First-principles data

[HSE06 on r2SCAN geometries] amorphous InGaZnO4 of low density (5.53 g/cm³), O atom (bonded to 1 In, 1 Ga and 1 Zn; to 2 In, 1 Ga and 1 Zn without the defect; 2.88 Å from the defect) at an O vacancy holding one H (charge -1; as H on metal; the missing O was bonded to 2 In, 1 Ga and 1 Zn; nearest metals Zn at 1.6 Å, In at 2.0 Å, In at 2.7 Å, Ga at 3.3 Å and Zn at 3.4 Å) (remark: such values missed their lab check; a learned potential made the glass; metals trap two of the electrons, and in HSE06 such forms are almost never as stable as charge +1; includes a lasting rearrangement of the glass; the sign means little, as η is near 1): ¹⁷O quadrupole coupling C_Q (eQV_zz/h) = 5.88 MHz
[HSE06 on r2SCAN geometries] amorphous GaZnO_x (Ga/Zn = 1/2), Ga atom (bonded to 4 O; 3.47 Å from the defect) at an O vacancy (charge 0; the missing O was bonded to 2 Ga and 1 Zn; nearest metals Ga at 1.6 Å, Ga at 1.6 Å, Zn at 2.9 Å, Zn at 3.4 Å and Zn at 3.4 Å) (remark: such values missed their lab check; a learned potential made the glass; includes a lasting rearrangement of the glass): ⁷¹Ga QCC (C_Q) = 20.1 MHz
[LC-ωPBE-D3(BJ)/SMD//B3LYP-D4] Ge–Si bond cleavage in Ge(SiH₃)(OH)₂-SiH₃ (a cluster model of SiGe) by F⁻ in aqueous solution, 1 further explicit water, etchant at 1 mol/L, associative path (remark: this method missed its lab check; the change with temperature is unreliable; with so few waters the separated reactants lie too high, so the etchant seems too reactive; ωB97M-V's barriers for Ge and SiGe are far above those from measured etch rates): base-10 logarithm of the per-bond Eyring rate in s⁻¹ at 80 °C and an etchant concentration of 1 mol L⁻¹ = -3.4
[r2SCAN meta-GGA] amorphous In-Ga-Zn oxide (In:Ga:Zn = 2:1:1), O atom (bonded to 3 In at 2.07 to 2.14 Å), defect-free, quenched sample 3 (remark: such values missed their lab check; a learned potential made the glass): ¹⁷O quadrupole coupling C_Q (eQV_zz/h) = 5.29 MHz, quadrupolar asymmetry parameter η_Q = 0.55
[DFT (PBEsol)] t-HfO₂:Sr (P42/nmc) with 3.12% Sr on the cation sublattice and 1.56% charge-compensating V_O on the O sublattice, on a (111) polar-phase template at +3% epitaxial strain, in its own energetically favored orientation, one Hf₃₁SrO₆₃ quasirandom configuration (remark: the same calculation in r2SCAN+rVV10 missed its lab check; the tetragonal cell is distorted, and is tetragonal only on average): average clamped static dielectric constant = 26.4, out-of-plane static permittivity at fixed strain, fourfold axis about 55° from the film normal = 22.4, smallest principal value of ε_r^S (static) = 21.5, intermediate principal component of the static permittivity tensor (clamped) = 26.8, maximum principal value of the clamped static dielectric tensor (constant strain) = 31.0
[PBE0-D3(BJ)/SMD//B3LYP-D4] cleavage of the Si–H bond in the silicon cluster model SiH₂(SiH₃)–H by HF in aqueous solution, 3 more waters included explicitly, 1 mol dm⁻³ etchant, proceeds directly with no adduct (remark: this method missed its lab check): ΔG of the reactant complex vs. separated reactants (25 °C) = 26.4 kJ mol⁻¹, relative Gibbs free energy of the TS for Si–F formation, Si–H cleavage and 4 H transfers at 25 °C (separated reactants = 0) = 85.9 kJ mol⁻¹, free energy of the product complex with respect to the isolated reactants at 25 °C = -25.1 kJ mol⁻¹
[r2SCAN+rVV10] 4H-SiC(11-20) with H on all other sites, reaction Cl* + H* → HCl(g) (recombinative desorption) at two bonded surface atoms (Si-Cl and C-H), periodic surface cell, 1.07 nm² (remark: this method missed its lab check on barriers; no saddle was found): barrier height = 4.06 eV
[r2SCAN meta-GGA] baddeleyite (zirconium dioxide), carbon–magnesium defect pair (C_{O}–Mg_{Zr}), charge +4, at a 3-fold site of O, C1 symmetry, local vibrational mode: the highest of 3 (remark: its lab check passed, but had no case like this): Δω_harm (¹²C→¹³C at defect C) = -45.3 cm-1